First-principles data

formula, system, method, remark, result
the reaction SiSiSi* → Si2* + Si* on Rh(211), -, rev-vdW-DF2, "this method missed its lab check; an adsorbate's atoms are at most weakly bonded to each other; the barrier may be too low, as DFT didn't follow the whole path", "forward barrier Ea,fwd, referenced to the adsorbed reactant 0.50 eV"
carbon-depositing step CNH2* → NH2* + C* on the (110) face of molybdenum, -, optB88-vdW//rev-vdW-DF2, the same calculation in rev-vdW-DF2 missed its lab check, "forward barrier Ea,fwd, referenced to the adsorbed reactant 1.03 eV"
"surface reaction SiH2N(CH3)2_ads → N(CH3)2_ads + SiH2_ads on C54 TiSi2(111), Si termination", -, optB88-vdW//rev-vdW-DF2, the same calculation in rev-vdW-DF2 missed its lab check, "forward barrier Ea,fwd, referenced to the adsorbed reactant 0.69 eV"
reaction Ru(chd)(CO)3* → Ru(chd)(CO)2* + CO* on Ru(0001) precovered with 7.5 H per nm², "1.59 nm² cell, chd: 1,3-cyclohexadiene", RPBE//rev-vdW-DF2, -, "forward barrier Ea,fwd, referenced to the adsorbed reactant 0.06 eV; TS energy vs. gas-phase reactant -0.83 eV; ΔEa,app (covered − clean), with gas-phase reference states 0.22 eV"
the reaction AlH(iPr-amd)* → Al(iPr-amd)* + H* on Co(0001), "iPr-amd: N,N'-diisopropylacetamidinate", rev-vdW-DF2, this method missed its lab check, "forward barrier Ea,fwd, referenced to the adsorbed reactant 0.20 eV"
bond scission in adsorbed AlH(N(CH3)2) giving the adsorbates Al(N(CH3)2) and H on CoAl(110) with mixed Al/Co termination, -, rev-vdW-DF2, this method missed its lab check, "forward barrier Ea,fwd, referenced to the adsorbed reactant 0.03 eV"
CH3CH2CH2CH3* → CH3CH2CH2CH2* + H* on Al/Ni-terminated NiAl(110), -, RPBE//rev-vdW-DF2, "the reactant is unbound in this method, so this means little", "forward barrier Ea,fwd, referenced to the adsorbed reactant 1.67 eV"
the reaction CH3CHCH2* → CH3CHCH* + H* on Al-terminated Al3Ti(110), -, r²SCAN+rVV10//rev-vdW-DF2, the same calculation in rev-vdW-DF2 missed its lab check, "forward barrier Ea,fwd, referenced to the adsorbed reactant 0.86 eV; TS energy vs. gas-phase reactant 0.43 eV"